formula & symmetry & case & theory & remark & highest Γ-point phonon frequency [cm^-1] \\
\hline
ordered AlAs$_{0.5}$Sb$_{0.5}$ & #160 & - & PET-OMat-S+D3(BJ) (machine-learned potential) & without LO-TO splitting & 365 \\
InAgCs$_{2}$Cl$_{6}$ & Fm$\bar{3}$m & at the lattice parameters of Cs$_{2}$AgInBr$_{6}$ & PBE+D3(BJ) & without LO-TO splitting & 223 \\